{"formula": "Pb₃ZnS₄", "sg": "P4/mmm", "xc": "PET-OMat-S (machine-learned potential)", "Voigt–Reuss–Hill shear modulus [GPa]": 21.90, "isotropic Young's modulus in the Voigt–Reuss–Hill (VRH) scheme [GPa]": 56.45, "C11 [GPa]": 78.78, "C12 [GPa]": 45.52, "C13 [GPa]": 15.78, "C33 [GPa]": 90.81}